DFT results

According to r²SCAN, Rh3Pt5 [No. 119] has a formation energy of 0.0 eV/atom.
At the r2SCAN+rVV10 level, Sr2Zn2Bi3 [No. 63] shows a formation energy of -0.5 eV/atom.
At the r2SCAN+U level, quadruple perovskite NdCu3Fe4O12 shows a formation energy of -1.6 eV/atom.
According to r²SCAN, Ba4Pd2Cu [No. 8] has a formation energy of -0.3 eV/atom.
According to r²SCAN, ZrTaW [No. 74] has a formation energy of -0.1 eV/atom.
According to r²SCAN, K6Be4O(CO3)6 [No. 148] has a formation energy of -2.1 eV/atom.
According to r2SCAN+rVV10, Y5Co2Te2 [No. 63] has a formation energy of -0.8 eV/atom.
According to r2SCAN+rVV10, CsAgSiAs2 [Cmme] has a formation energy of -0.4 eV/atom.
At the r2SCAN+rVV10 level, LaSn2Se4 [No. 63] shows a formation energy of -1.1 eV/atom.
At the r²SCAN level, Mg2RhAg [No. 123] shows a formation energy of -0.4 eV/atom.
At the r²SCAN level, L12 Cu3Al [No. 221] shows a formation energy of -0.2 eV/atom. In the lab, Cu3Al (phase not stated) shows a formation enthalpy of -16.8 kcal/mol, or -0.182 eV/atom (298 K).
At the r²SCAN level, Sr2AlIrO6 [Fm-3m] shows a formation energy of -2.5 eV/atom.